Q: What does DD-RSH-CAM give for Nb on Sb's site in stibnite Sb2S3 (Pnma) (on the 4c site with 5 S neighbours at a mean 2.70 Å)?
A: The distance from the Nb atom to its nearest neighbour, S (charge +2) is 2.32 Å, the displacement of the Nb atom from the lattice site (charge +2) is 0.18 Å, the distance from the Nb atom to its nearest neighbour, S (charge +1) is 2.43 Å, the displacement of the Nb atom from the lattice site (charge +1) is 0.15 Å, the distance from the Nb atom to its nearest neighbour, S (charge 0) is 2.49 Å and the displacement of the Nb atom from the lattice site (charge 0) is 0.22 Å.